BiSb3Ge2O10 (space group P1) was studied in HSE06 hybrid DFT (remark: doubtful: it includes the strain energy of another functional's geometry), where its ΔH_mix relative to Bi2GeO5 (Cmc21) and Sb2GeO5 (Cmc21) equals -7.342 meV per atom.